Computed values

crystal, system, theory, remark, result
elementary step CFO* + * → CO* + F* on W(110), -, harmonic transition-state theory on RPBE//rev-vdW-DF2, -, "log10 of the forward rate constant in s⁻¹ at 200 °C 9.9; log10 of the forward rate constant in s⁻¹ at 300 °C 10.4; log10 of the forward rate constant in s⁻¹ at 400 °C 10.8; log10 of the site-normalized backward rate constant in s⁻¹ at unit coverages, 300 °C -1.3"
"cleavage of hydrogen from surface-bound H2O, with OH and H both staying adsorbed, on Al3Ta(110) terminated by aluminum", -, harmonic transition-state theory on RPBE//rev-vdW-DF2, -, "log10 of the forward rate constant in s⁻¹ at 200 °C 7.5; log10 of the forward rate constant in s⁻¹ at 300 °C 8.3; log10 of the forward rate constant in s⁻¹ at 400 °C 8.9; log10 of the site-normalized backward rate constant in s⁻¹ at unit coverages, 300 °C 2.1; reactive sticking coefficient at 300 °C (log10) -5.0"
reaction Mo((CH3)3CN)2Cl2* + Zn(C2H5)2* → Mo((CH3)3CN)2Cl* + Zn(C2H5)2Cl* on Mo(110), -, harmonic transition-state theory on rev-vdW-DF2, "this method missed its lab check on barriers; close to its periodic image, so may depend on the cell's size; the barrier may be far too high, as the path may not begin at the reactant's lowest pose; only an estimate, as no saddle converged; a reactant or product has no intact minimum", "log10 of the site-normalized forward rate constant in s⁻¹ at unit coverages, 200 °C -1.5; log10 of the site-normalized forward rate constant in s⁻¹ at unit coverages, 300 °C 0.7; log10 of the site-normalized forward rate constant in s⁻¹ at unit coverages, 400 °C 2.2"
the reaction CH3OH* → CH3O* + H* on Si-terminated tetragonal WSi2(112), -, harmonic transition-state theory on optB88-vdW//rev-vdW-DF2, the same calculation in rev-vdW-DF2 missed its lab check on barriers, "log10 of the forward rate constant in s⁻¹ at 200 °C 10.0; log10 of the forward rate constant in s⁻¹ at 300 °C 10.5; log10 of the forward rate constant in s⁻¹ at 400 °C 10.8; log10 of the site-normalized backward rate constant in s⁻¹ at unit coverages, 300 °C -3.5; reactive sticking coefficient at 300 °C (log10) -0.3"
the reaction CHNH2* → NH2* + CH* on Ir(111) precovered with 9.7 F per nm², 1.03 nm² cell, harmonic transition-state theory on rev-vdW-DF2, this method missed its lab check on clean surfaces' barriers, "log10 of the forward rate constant in s⁻¹ at 200 °C -0.6; log10 of the forward rate constant in s⁻¹ at 300 °C 1.9; log10 of the forward rate constant in s⁻¹ at 400 °C 3.7; log10 of the site-normalized backward rate constant in s⁻¹ at unit coverages, 300 °C 4.4"
reaction of adsorbed Al(CH3CH(CH2)CH3)2 with adsorbed Ti(CH3)Cl3 to form adsorbed Al(CH3CH(CH2)CH3)2Cl and Ti(CH3)Cl2 on the Al-terminated (110) surface of γ-TiAl, -, harmonic transition-state theory on optB88-vdW//rev-vdW-DF2, "the same calculation in rev-vdW-DF2 missed its lab check on barriers; only an estimate, as no saddle converged", "log10 of the site-normalized forward rate constant in s⁻¹ at unit coverages, 200 °C 8.3; log10 of the site-normalized forward rate constant in s⁻¹ at unit coverages, 300 °C 9.2; log10 of the site-normalized forward rate constant in s⁻¹ at unit coverages, 400 °C 9.8; log10 of the site-normalized backward rate constant in s⁻¹ at unit coverages, 300 °C 11.6"
elementary step HCHO* + * → HCO* + H* on θ-CuAl2(001) with Al termination, -, harmonic transition-state theory on optB88-vdW//rev-vdW-DF2, the same calculation in rev-vdW-DF2 missed its lab check on barriers, "log10 of the forward rate constant in s⁻¹ at 200 °C -1.2; log10 of the forward rate constant in s⁻¹ at 300 °C 1.5; log10 of the forward rate constant in s⁻¹ at 400 °C 3.3; log10 of the site-normalized backward rate constant in s⁻¹ at unit coverages, 300 °C 5.3; reactive sticking coefficient at 300 °C (log10) 0.0"
decomposition of adsorbed CoO(CH2CHCH2) to adsorbed CoO and adsorbed CH2CHCH2 on the Co(0001) surface, -, harmonic transition-state theory on optB88-vdW//rev-vdW-DF2, the same calculation in rev-vdW-DF2 missed its lab check on barriers, "log10 of the forward rate constant in s⁻¹ at 200 °C 5.2; log10 of the forward rate constant in s⁻¹ at 300 °C 6.5; log10 of the forward rate constant in s⁻¹ at 400 °C 7.5; log10 of the site-normalized backward rate constant in s⁻¹ at unit coverages, 300 °C 9.2"
surface reaction SiClI* → SiI* + Cl* on the Si-terminated PtSi(011) surface (axes b < a < c), -, harmonic transition-state theory on rev-vdW-DF2, this method missed its lab check on barriers, "log10 of the forward rate constant in s⁻¹ at 200 °C 8.8; log10 of the forward rate constant in s⁻¹ at 300 °C 9.4; log10 of the forward rate constant in s⁻¹ at 400 °C 9.9; log10 of the site-normalized backward rate constant in s⁻¹ at unit coverages, 300 °C 5.0"
TiCl* dissociation to Ti* + Cl* at the N/Ti-terminated TiN(100) surface, -, harmonic transition-state theory on RPBE//rev-vdW-DF2, -, "log10 of the forward rate constant in s⁻¹ at 200 °C 0.4; log10 of the forward rate constant in s⁻¹ at 300 °C 2.6; log10 of the forward rate constant in s⁻¹ at 400 °C 4.1; log10 of the site-normalized backward rate constant in s⁻¹ at unit coverages, 300 °C 12.5"
"cleavage of hydrogen from surface-bound CH3N, with CH2N and H both staying adsorbed, on TaSi2(10-12) terminated by silicon", -, harmonic transition-state theory on rev-vdW-DF2, this method missed its lab check on barriers; the surface itself rearranges, "log10 of the forward rate constant in s⁻¹ at 200 °C 3.3; log10 of the forward rate constant in s⁻¹ at 300 °C 5.0; log10 of the forward rate constant in s⁻¹ at 400 °C 6.2; log10 of the site-normalized backward rate constant in s⁻¹ at unit coverages, 300 °C 7.5"
the reaction MoH(Cp)* → MoH* + (Cp)* on Si-terminated tetragonal MoSi2(112), -, harmonic transition-state theory on r²SCAN+rVV10//rev-vdW-DF2, "the same calculation in rev-vdW-DF2 missed its lab check on barriers; no saddle, and the path may rise further", log10 of the forward rate constant in s⁻¹ at 200 °C -5.5; log10 of the forward rate constant in s⁻¹ at 300 °C -2.3; log10 of the forward rate constant in s⁻¹ at 400 °C 0.0
the reaction SiCl2CH3* → SiClCH3* + Cl* on Si-terminated ZrSi2(021) (axes c < a < b), -, harmonic transition-state theory on RPBE//rev-vdW-DF2, "the barrier may be too low, as DFT didn't follow the whole path", "log10 of the forward rate constant in s⁻¹ at 200 °C 6.4; log10 of the forward rate constant in s⁻¹ at 300 °C 7.5; log10 of the forward rate constant in s⁻¹ at 400 °C 8.3; log10 of the site-normalized backward rate constant in s⁻¹ at unit coverages, 300 °C 3.0"
ligand dissociation step AlH(acac)(ad) → AlH(ad) + acac(ad) on the Al/Ir-terminated (110) face of IrAl, acac: acetylacetonate, harmonic transition-state theory on RPBE//rev-vdW-DF2, "a bond is so stretched that an adsorbate may be little more than its pieces; the saddle has no imaginary mode on a rigid slab; the surface itself rearranges; the barrier may be far too high, as the path may not begin at the reactant's lowest pose", log10 of the forward rate constant in s⁻¹ at 200 °C -21.7; log10 of the forward rate constant in s⁻¹ at 300 °C -16.2; log10 of the forward rate constant in s⁻¹ at 400 °C -12.3
CCHC(ads) → CHC(ads) + C(ads) on Ru(10-15), -, harmonic transition-state theory on r²SCAN+rVV10//rev-vdW-DF2, the same calculation in rev-vdW-DF2 missed its lab check on barriers, "log10 of the forward rate constant in s⁻¹ at 200 °C 5.5; log10 of the forward rate constant in s⁻¹ at 300 °C 6.9; log10 of the forward rate constant in s⁻¹ at 400 °C 7.9; log10 of the site-normalized backward rate constant in s⁻¹ at unit coverages, 300 °C -1.2"
dissociation step *Co(CO)(NO) → *Co(NO) + *CO on the (110) facet of CoSi2 terminated by both Co and Si, -, harmonic transition-state theory on optB88-vdW//rev-vdW-DF2, the same calculation in rev-vdW-DF2 missed its lab check on barriers; the surface itself rearranges; the saddle is mainly another motion than the bond's breaking, "log10 of the forward rate constant in s⁻¹ at 200 °C 10.7; log10 of the forward rate constant in s⁻¹ at 300 °C 11.0; log10 of the forward rate constant in s⁻¹ at 400 °C 11.2; log10 of the site-normalized backward rate constant in s⁻¹ at unit coverages, 300 °C 5.5"
the reaction SiClI3* → SiI3* + Cl* on Co/Si-terminated CoSi(100), -, harmonic transition-state theory on optB88-vdW//rev-vdW-DF2, the same calculation in rev-vdW-DF2 missed its lab check on barriers; an adsorbate has partly split, log10 of the forward rate constant in s⁻¹ at 200 °C 1.2; log10 of the forward rate constant in s⁻¹ at 300 °C 3.2; log10 of the forward rate constant in s⁻¹ at 400 °C 4.6
reaction Co(iPr-dad)2* → Co(CH3CH(CH3)NCHCHNC(CH3)CH3)(iPr-dad)* + H* on Al/Co-terminated CoAl(110), "iPr-dad: 1,4-diisopropyl-1,4-diazabutadiene", harmonic transition-state theory on rev-vdW-DF2, this method missed its lab check on barriers; the program warned about an electronic state, "log10 of the forward rate constant in s⁻¹ at 200 °C 12.3; log10 of the forward rate constant in s⁻¹ at 300 °C 12.5; log10 of the forward rate constant in s⁻¹ at 400 °C 12.6; log10 of the site-normalized backward rate constant in s⁻¹ at unit coverages, 300 °C -9.1; reactive sticking coefficient at 300 °C (log10) 0.0"
"cleavage of chlorine from surface-bound AlH(CH3)Cl, with AlH(CH3) and Cl both staying adsorbed, on RuAl(100) terminated by aluminum", -, harmonic transition-state theory on r²SCAN+rVV10//rev-vdW-DF2, the same calculation in rev-vdW-DF2 missed its lab check on barriers, "log10 of the forward rate constant in s⁻¹ at 200 °C 5.0; log10 of the forward rate constant in s⁻¹ at 300 °C 6.4; log10 of the forward rate constant in s⁻¹ at 400 °C 7.4; log10 of the site-normalized backward rate constant in s⁻¹ at unit coverages, 300 °C 11.8; reactive sticking coefficient at 300 °C (log10) 0.0"
N2(ads) → 2 N(ads) on Rh(111) covered with 4.0 NH nm⁻², 1.01 nm² cell, harmonic transition-state theory on optB88-vdW//rev-vdW-DF2, the same calculation in rev-vdW-DF2 missed its lab check on clean surfaces' barriers, "log10 of the forward rate constant in s⁻¹ at 200 °C -14.3; log10 of the forward rate constant in s⁻¹ at 300 °C -9.7; log10 of the forward rate constant in s⁻¹ at 400 °C -6.5; log10 of the site-normalized backward rate constant in s⁻¹ at unit coverages, 300 °C -8.7; log10 of the reactive sticking probability at 300 °C, assuming no blocking by the layer -20.6"
the reaction Al(C2H5)3* → Al(C2H5)2* + C2H5* on Al/Sc-terminated Al3Sc(111), -, harmonic transition-state theory on rev-vdW-DF2, this method missed its lab check on barriers, "log10 of the forward rate constant in s⁻¹ at 200 °C 10.1; log10 of the forward rate constant in s⁻¹ at 300 °C 10.4; log10 of the forward rate constant in s⁻¹ at 400 °C 10.7; log10 of the site-normalized backward rate constant in s⁻¹ at unit coverages, 300 °C 7.8; reactive sticking coefficient at 300 °C (log10) 0.0"
forward step Al(N(CH3)2)* → Al* + N(CH3)2* on the mixed Al/Rh-terminated RhAl(110) surface, -, harmonic transition-state theory on rev-vdW-DF2, this method missed its lab check on barriers, "log10 of the forward rate constant in s⁻¹ at 200 °C -0.5; log10 of the forward rate constant in s⁻¹ at 300 °C 1.6; log10 of the forward rate constant in s⁻¹ at 400 °C 3.0; log10 of the site-normalized backward rate constant in s⁻¹ at unit coverages, 300 °C 9.9"
elementary step Al(N(CH3)2)(CH3)* → N(CH3)2* + Al(CH3)* on Al3Ti(110) with Al termination, -, harmonic transition-state theory on optB88-vdW//rev-vdW-DF2, the same calculation in rev-vdW-DF2 missed its lab check on barriers, "log10 of the forward rate constant in s⁻¹ at 200 °C 5.0; log10 of the forward rate constant in s⁻¹ at 300 °C 6.5; log10 of the forward rate constant in s⁻¹ at 400 °C 7.5; log10 of the site-normalized backward rate constant in s⁻¹ at unit coverages, 300 °C 8.2"
CH2CH dissociation into CH2 and CH on the Si-terminated (011) surface of MnP-type RhSi (lattice axes b < a < c), -, harmonic transition-state theory on optB88-vdW//rev-vdW-DF2, the same calculation in rev-vdW-DF2 missed its lab check on barriers, "log10 of the forward rate constant in s⁻¹ at 200 °C -5.6; log10 of the forward rate constant in s⁻¹ at 300 °C -2.6; log10 of the forward rate constant in s⁻¹ at 400 °C -0.5; log10 of the site-normalized backward rate constant in s⁻¹ at unit coverages, 300 °C 7.1"